Simulation summary

Compound, Space group, Functional, Result
C13H14ClNO2S2, P21, r2SCAN+rVV10, electron density of states mass 7.6 m_e; effective density of conduction states at 300 K 5.3e+20 per cm³; distance to the next conduction band 0.00 eV; hole mass 12 m_e; hole density of states mass 7.5 m_e; effective density of valence states at 300 K 5.2e+20 per cm³
Cu5O4(PO4)2, P-1, r²SCAN, electron density of states mass 5.3 m_e; effective density of conduction states at 300 K 3.1e+20 per cm³; distance to the next conduction band of its spin 0.02 eV; hole mass 3.3 m_e; hole density of states mass 8.0 m_e; effective density of valence states at 300 K 5.7e+20 per cm³
V2EuBa2O8, No. 166, r²SCAN, electron density of states mass 2.6 m_e; effective density of conduction states at 300 K 1.1e+20 per cm³; distance to the next conduction band of its spin 0.25 eV; distance to the conduction bottom of the other spin 0.12 eV; hole density of states mass 43 m_e; effective density of valence states at 300 K 7.1e+21 per cm³
ordered Ba0.25Sr0.75Cl2, No. 139, r2SCAN+rVV10, electron density of states mass 0.83 m_e; effective density of conduction states at 300 K 1.9e+19 per cm³; distance to the next conduction band 0.17 eV; hole mass 1.2 m_e; hole density of states mass 3.9 m_e; effective density of valence states at 300 K 1.9e+20 per cm³